Formula  Case  Functional  Remark  Mixing enthalpy ΔH_mix with respect to SnSe2 and HfSe2 in the same 2D structure [meV per atom]
Hf3SnSe8  sheet  HSEsol  doubtful: it includes the strain energy of another functional's geometry  41.70